{"formula": "ordered Sn0.5Si1.5Ge3Pb", "sg": "P31m", "case": "(0001) plane strained biaxially by -1.6%", "xc": "MS2", "E_strain [meV atom⁻¹]": 6.080, "mean biaxial stress (tension positive) [GPa]": -2.374}
{"formula": "periclase (MgO)", "case": "+1% uniaxial strain parallel to [111]", "xc": "WC", "conduction-band effective mass [m₀]": 0.34}